TiO2 [P42/mnm], Ge migration by the interstitial mechanism, rutile, charge +4 by r2SCAN meta-GGA (remark: The test that the top is a first-order saddle didn't settle) -> [0 0 1] migration barrier 0.26 eV, 3D migration energy E_m (upper bound) 1.02 eV
monoclinic ZrO2, F_i diffusion, -1 charge state by RPA+ on r2SCAN's orbitals (remark: The lowest form's or the saddle's largest moves, in the smaller cell and then in HSE06, add up to over 0.8 Å, so HSE06's value is less sure; this method missed its lab check) -> energy barrier for diffusion within the (1 0 0) plane 1.51 eV
rutile SnO2, F_i diffusion, -1 charge state by RPA+ on r2SCAN's orbitals (remark: this method missed its lab check) -> [0 0 1] migration barrier 0.08 eV
HfO2 [P21/c], Mn migration by the interstitial mechanism, monoclinic, charge +3, unpaired electrons: 4 by r2SCAN meta-GGA -> migration energy barrier E_m parallel to the (1 0 0) plane 2.93 eV, 3D migration energy E_m (upper bound) 3.03 eV
AlWO4 [C2/m], Al migration by the interstitial mechanism, charge: 3, path: the easiest by HSE06 on a learned potential's paths -> migration barrier 0.50 eV
zinc-blende GaP, Au_i diffusion, -1 charge state by r2SCAN meta-GGA -> E_mig for diffusion in three dimensions 1.08 eV
α-quartz GeO2 [P3_121], nitrogen–vacancy pair moving on the oxygen sublattice, +1 charge state by r2SCAN meta-GGA (remark: r2SCAN's barrier changed by -0.34 eV from the smaller supercell to the larger, so it may not be converged in the cell's size; In r2SCAN a form with the empty site further from the guest, or the host further rearranged, lies up to 1.4 eV below the lowest compact form; The r2SCAN search in 243 sites also met a path whose top is at only about 2.0 eV) -> barrier to long-range migration in three dimensions 2.86 eV
3C-SiC, Ag_i diffusion, +1 charge state by RPA+ on r2SCAN's orbitals (remark: this method missed its lab check) -> E_mig for diffusion in three dimensions 1.17 eV
zinc-blende GaAs, Mn_i diffusion, +1 charge state, unpaired electrons: 4 by RPA+ on r2SCAN's orbitals -> E_mig for diffusion in three dimensions 0.34 eV
zinc-blende ZnS, In_i diffusion, +1 charge state by HSE06 hybrid DFT (remark: this method missed its lab check) -> E_mig for diffusion in three dimensions 0.33 eV
corundum Al2O3 [R-3c], Li_i diffusion, +1 charge state by HSE06 hybrid DFT -> migration energy barrier E_m parallel to the (0 0 1) plane 2.50 eV
bulk 2H-WSe2 [P6_3/mmc], In_i diffusion, +1 charge state by HSE06 hybrid DFT (remark: r2SCAN's barrier changed by -0.24 eV from the smaller supercell to the larger, so it may not be converged in the cell's size) -> migration energy barrier E_m parallel to the (0 0 1) plane 1.39 eV
AlAs [F-43m], K migration by the interstitial mechanism, zinc-blende, charge +1 by HSE06 hybrid DFT -> barrier to long-range migration in three dimensions 1.16 eV
bixbyite Sc2O3 [Ia-3], Mg_i diffusion, +2 charge state by r2SCAN meta-GGA (remark: 1 of the search's elastic bands or relaxations gave no result, which could hide a lower path) -> barrier to long-range migration in three dimensions 1.61 eV
Bi2ZnO5 [Pbca], V_Zn migration, ion charge: 2, path: the easiest by HSE06 on a learned potential's paths -> migration barrier 0.94 eV
bixbyite In2O3, Co_i diffusion, +3 charge state by RPA+ on HSE06's orbitals (remark: At the highest saddle the closed shell isn't the lowest electronic state; If the spin changes on the way, to 2 unpaired electrons, the barrier in r2SCAN in the smaller cell could be as low as 1.27 eV; If the spin changes on the way, to 4 unpaired electrons, the barrier in r2SCAN could be as low as 1.04 eV; If the spin changes on the way, to 4 unpaired electrons, the barrier in HSE06 could be as low as 0.83 eV; this method missed its lab check) -> E_mig for diffusion in three dimensions 1.91 eV
ordered zinc-blende InGaAs2, S_i diffusion, neutral by HSE06 hybrid DFT -> energy barrier for diffusion within the (0 0 1) plane 0.90 eV
Ni2Si [Pnma], Ni migration by the vacancy mechanism, path: the easiest by r2SCAN on a learned potential's paths -> migration barrier 1.00 eV
diamond-cubic Ge, H_i diffusion, +1 charge state by RPA+ on HSE06's orbitals (remark: The program warned of gap_may_close) -> E_mig for diffusion in three dimensions 0.60 eV
SrTiO3 [I4/mcm], In migration by the interstitial mechanism, tetragonal, charge +3 by HSE06 hybrid DFT -> barrier to long-range migration in three dimensions 0.75 eV
ZnSe, Ga migration by the interstitial mechanism, zinc-blende, charge +1 by RPA+ on r2SCAN's orbitals (remark: this method missed its lab check) -> E_mig for diffusion in three dimensions 0.68 eV
diamond-cubic Si, gallium–vacancy pair moving on the silicon sublattice, neutral, unpaired electrons: 1 by RPA+ on HSE06's orbitals (remark: HSE06's gap at that k-point is only 0.34 eV in one structure, and the RPA is unsure at small gaps; HSE06's own value at that k-point differs by 0.40 eV from that with the cell's usual sampling, so the defect's levels disperse or its state differs; The program warned of gap_may_close and lost_moment; this method missed its lab check) -> E_mig for diffusion in three dimensions 1.38 eV
wurtzite GaN, V_N migration, +3 charge state by RPA+ on r2SCAN's orbitals (remark: not checked against measurements) -> hopping barrier ΔE_m for the shortest site-to-site jump (3.18 Å) 2.92 eV
Sr2Al6O11 [Pnnm], Sr migration by the vacancy mechanism, charge: 2, path: the easiest by HSE06 on a learned potential's paths -> migration barrier 1.96 eV